sinoite (Si2N2O), Mn_Si defect, charge -1, spin 2, about C1 symmetry, nucleus: Mn with 1 O at 1.81 Å and 3 N at 1.87 to 1.96 Å, part of the defect and with the most spin
functional: PBEsol on HSE06 geometries
remark: not checked against measurements
quadrupole coupling eQVzz/h of ⁵⁵Mn: -26.6 MHz

wurtzite GaN [P6_3mc], nearest-neighbor Ge_Ga–Mn_Ga pair, charge +1, spin 2, about C1 symmetry, nucleus: Mn with 4 N at 1.92 to 2.08 Å, part of the defect and with the most spin
functional: r2SCAN on HSE06 geometries
remark: not checked against measurements
quadrupole coupling eQVzz/h of ⁵⁵Mn: 88.2 MHz